First-principles data

We ran WC on a (101) slab of Ba<sub>3</sub>Lu<sub>2</sub>O<sub>6</sub> in I4/mmm (12.6 Å film) and found that its calculated electronic band gap is 2.72 eV.